Simulation summary

[DFT (r2SCAN)] tetragonal InAu3Sr2Ge4(001) slab (P-4m2, tetragonal), terminated by half a plane of Sr, with Au beneath: work function φ = 2.02 eV
[r2SCAN+rVV10] triclinic C8H9CoNO6(110) slab (P-1, triclinic), terminated by H (out of HON), with 2 H (out of 3 H), H (out of 3 H), ON (out of HON) and 2 H beneath, from the bulk band edges: ionization potential (IP) = 4.73 eV